Calculated properties

| Compound | Symmetry | Case | Functional | Remark | Result |
|---|---|---|---|---|---|
| KHSeO3 (potassium hydrogen selenite) | P-1, no. 2 | substitutional Cl on the O site (next to 1 H and 1 Se), 1 in every 12 substituted | mBEEF | - | net spin moment of the cell 1 μB; largest spin moment on one atom 0.380 μB |
| URu2Si2 | C2/m, no. 12 | substitutional Zr on the U site, 1 in every 6 substituted | MACE-MPA-0 (machine-learned potential) | - | substitution energy -0.5 eV |
| La2Cu2O5 | Pbam, no. 55 | substitutional Hf on the La site, 1 in every 8 substituted | DFT-r2SCAN | - | lattice constant a 5.494 Å; lattice constant b 10.59 Å; lattice constant c 3.838 Å; mean distance from the doped site to its 10 nearest neighbours 2.524 Å; change in volume per atom 0.394 % |
| ScOCl | Pmmn | sheet, 1 layer | r2SCAN+D3(BJ) | - | formation energy -3.3 eV/atom |
| ScInS3 | - | neutral vacant S site (next to 2 In and 1 Sc) in a sheet, supercell size: 20 atoms | BLYP | doubtful | ionization potential 5.9 eV |
| In5BAs6 | Pm, no. 6 | - | PBEsol+D3(BJ) | - | theoretical band gap 0.0 eV |
| Sr2SbBr | R-3m, no. 166 | (11-20) facet, 11.9 Å thick film | DFT-PBEsol | - | theoretical smallest direct gap 0.677 eV |
| MgSe (magnesium selenide) | Cm, no. 8 | - | DFT-HSE06 | - | volume 26 Å³/atom |
| 2H-TaSe2 | P63/mmc | - | PBEsol+SOC | - | density of states within about 0.4 eV of the Fermi level 0.632 states/eV per atom |
| In3BiTe4 | I4/mmm, no. 139 | neutral Bi-on-In antisite defect (site 2 of 2), 32-atom simulation cell, with respect to the elemental phases | r2SCAN+SOC | doubtful: it includes the strain energy of another functional's geometry | formation energy 0.5 eV |
| CaMg5As4 | P-3m1 | (11-20) surface, 6.4 Å film | DFT-HSE06 | - | theoretical smallest direct gap 1.258 eV |
| cinnabar (mercury sulfide) | - | substitutional Ge on the S site, 1 in every 12 substituted | HSE06+D3(BJ) | - | theoretical gap between filled and empty levels 0.850 eV |
| SnSb2Te4 | R-3m, no. 166 | substitutional Ga on the Sn site, 1 in every 4 substituted | rev-vdW-DF2 | - | substitution energy 0.2 eV |
| SrCa5Zn4 | P4/mmm | (101) surface, 10.8 Å film | BEEF-vdW | doubtful: it includes the strain energy of another functional's geometry | surface energy 0.7 J/m2 |
| YIrBi | P31m | Hf substituting for Y, 1 in 9 | r2SCAN+SOC | - | density of states within about 0.4 eV of the Fermi level 0.431 states/eV per atom |
| CdHg3ZnTe5 | Imm2, no. 44 | (100) facet, 9.1 Å thick film | DFT-HSE06 | - | mean distance to the nearest neighbour 2.732 Å; distance between the film's outermost nuclei 7.556 Å; shortest distance between two atoms 2.620 Å |
| Pd6SnTe2 | P-62m | - | DFT (LDA) | - | density of states within about 0.2 eV of the Fermi level 0.431 states/eV per atom |
| PoSe3 | Im-3m, no. 229 | (001) facet, 14.7 Å thick film | HSE12s | - | density of states within about 0.2 eV of the Fermi level 0.488 states/eV per atom |
| Sc4InBiO | P2_1/m, no. 11 | substitutional Ta on the Sc site (site 1 of 3), 1 in every 16 substituted | DFT-HSE06 | - | density of states within about 0.4 eV of the Fermi level 0.584 states/eV per atom |
| Ba2In3Bi2 | C2/m, no. 12 | (100) facet, 17.3 Å thick film | optB88-vdW | doubtful: it includes the strain energy of another functional's geometry | surface energy 0.4 J/m2 |
| LaAu6 | C2/c, no. 15 | - | DFT-r2SCAN | - | lattice constant a 7.902 Å; lattice constant b 7.927 Å; lattice constant c 9.121 Å |
| VNiP | P-62m, no. 189 | substitutional Se on the P site (3-fold site), 1 in every 9 substituted | DFT-r2SCAN | - | lattice constant a 5.824 Å; lattice constant c 3.560 Å; mean distance from the doped site to its 3 nearest neighbours 2.270 Å; change in volume per atom 1.438 % |
| Mg2Cd4S4TeSe | Cm, no. 8 | - | DFT (LDA) | - | electron effective mass 0.13 m_e |
| Hf3ZrPd4Ge4 | Pm | - | DFT-r2SCAN | - | mean distance from Zr to its 15 nearest neighbours 3.096 Å; mean distance from Hf to its 15 nearest neighbours 3.089 Å |
| TaW2Mo | Immm, no. 71 | (010) facet, 4.5 Å thick film | DFT (LDA) | - | work function 4.5 eV |
| La3Cu | Imm2 | (100) surface, 5.4 Å film | r2SCAN+SOC | doubtful: it includes the strain energy of another functional's geometry | surface energy 0.9 J/m2 |
| V6RhGa | Pm-3 | neutral V vacancy, 32-atom cell, from the pure elements | DFT-HSE06 | doubtful: it includes the strain energy of another functional's geometry | formation energy 2.9 eV |
| Rb2MnCl5Br | I4mm, no. 107 | neutral Cl-on-Br antisite defect, supercell size: 36 atoms | DFT (LDA) | - | net spin moment of the cell 12 μB; largest spin moment on one atom 2.807 μB |
| In3GaTe4 | Cmmm, no. 65 | substitutional Pb on the Ga site, 1 in every 4 substituted | DFT-r2SCAN | - | density of states within about 0.4 eV of the Fermi level 0.410 states/eV per atom |
| SrMgAl4 | P6/mmm, no. 191 | (10-10) facet, 12.0 Å thick film | HLE17 | - | work function 4.8 eV |
| MgHgZn2Te4 | R3m | In substituting for Zn (site 2 of 2), 1 in 8 | DFT-r2SCAN | - | substitution energy 1.0 eV |
| In4Ga3PAs6 | P1, no. 1 | neutral vacant In site (site 1 of 4), 28-atom simulation cell, with respect to the elemental phases | BLYP | doubtful: it includes the strain energy of another functional's geometry | formation energy 2.6 eV |